Computed values

| formula | case | method | remark | result |
|---|---|---|---|---|
| amorphous HfO2 with 6.7 OH per nm² | reaction O-H* + Hf(NMe2)4 → O-Hf(NMe2)3* + HNMe2 (Hf(NMe2)4 = tetrakis(dimethylamido)hafnium) at a full inhibitor layer of (3-aminopropyl)triethoxysilane (bound by APTES + H* → SiC7H18NO2* + C2H6O; 1.7 per nm²), 1.19 nm² cell, gas at 10 Pa | transition-state theory on ωB97M-V//r²SCAN+rVV10 | not checked against measurements; from a constrained structure, not a true saddle; one patch of a glass that a learned potential made; the true top may be higher; with estimated vibrations | log10 of the rate constant of the reaction from the adsorbed state in s⁻¹ (250 °C) -4.2 |
| bare W(110) surface | reaction MoO2(acac)2 → C10H13MoO6* + H* (by C-H scission; MoO2(acac)2 = bis(acetylacetonato)dioxomolybdenum) at a full inhibitor layer of acetic acid (bound by AcOH → C2H3O2* + ½ H2; 7.4 per nm²), less one molecule per cell,, lateral cell area: 1.48 nm² | r²SCAN+rVV10 | not checked against measurements; a product has no bond to the surface, and might desorb | reaction energy (from the separated reactants to the adsorbed products) -0.41 eV |
| a-SiO2 slab with 4.1 surface OH per nm² | reaction O-[C3H9Si]* + TiI4 → O-TiI3* + [C3H9Si]I at a full inhibitor layer of (dimethylamino)trimethylsilane (bound by SiMe3(NMe2) + H* → SiC3H9* + C2H7N; 2.8 per nm²), lateral cell area: 1.45 nm² | r²SCAN+rVV10 | not checked against measurements; one patch of a glass that a learned potential made; the slab has a lower form | transition-state energy (relative to the separated reactants) 1.98 eV; activation barrier (from the adsorbed state) 2.44 eV; reaction energy (from the separated reactants to the adsorbed products) 0.41 eV; reaction energy (from the separated reactants to the separated products) -0.05 eV |
| Si(100)-(2×1), with one OH and one H on each dimer, and every OH on the same side of the row | reaction Ru(dmbd)(CO)3 → Ru(dmbd)(CO)2* + CO (Ru(dmbd)(CO)3 = tricarbonyl(2,3-dimethylbutadiene)ruthenium), 1.18 nm² cell | r²SCAN+rVV10 | - | length of the new Ru-O bond in the product 2.25 Å |
| clean (100) surface of TiN | reaction LaCp3 → La(C5H5)2* + C5H5* (LaCp3 = tris(cyclopentadienyl)lanthanum) at a full inhibitor layer of aniline (bound by aniline → C6H6N* + ½ H2; 4.5 per nm²), A = 1.78 nm², P = 10 Pa | transition-state theory on rev-vdW-DF2//r²SCAN+rVV10 | not checked against measurements; a surface atom is drawn up, over an unknown barrier; from a constrained structure, not a true saddle; its electronic state is in doubt; with estimated vibrations | log10 of the rate constant of the reaction from the adsorbed state in s⁻¹ (250 °C) -63.8 |
| bare Mo(110) | reaction MoF6 → MoF4* + F* + F* at a full inhibitor layer of ethanol (bound by EtOH → C2H5O* + ½ H2; 5.9 per nm²), 1.54 nm² cell | rev-vdW-DF2//r²SCAN+rVV10 | not checked against measurements; the inhibitors move aside, over an unknown barrier | reaction energy (from the separated reactants to the adsorbed products) -3.00 eV |
| amorphous Al2O3 with 7.2 OH per nm² | reaction C11H19O2* + H2 → Hthd + H* at a full inhibitor layer of 2,2,6,6-tetramethyl-3,5-heptanedione (enol) (bound by Hthd + OH* → C11H19O2* + H2O; 1.8 per nm²), 1.11 nm² cell | optB88-vdW//r²SCAN+rVV10 | r2SCAN+rVV10 missed its lab check on layers' densities and losses; one patch of a glass that a learned potential made; the slab has a lower form | reaction energy (from the separated reactants to the adsorbed products) 1.83 eV; reaction energy (from the separated reactants to the separated products) 2.82 eV; desorption energy of the gaseous product 0.99 eV |
| Cu(100) with 0.5 ML Cl in fourfold hollows, c(2×2) | RuO4 adsorbed, lateral cell area: 1.01 nm² | transition-state theory on optB88-vdW//r²SCAN+rVV10 | not checked against measurements | Arrhenius activation energy of molecular desorption (250 °C) 0.26 eV; log10 of the rate constant of molecular desorption in s⁻¹ (150 °C) 11.7; log10 of the rate constant of molecular desorption in s⁻¹ (250 °C) 12.4; log10 of the rate constant of molecular desorption in s⁻¹ (350 °C) 12.7; log10 of the rate constant of molecular desorption in s⁻¹ (450 °C) 13.0 |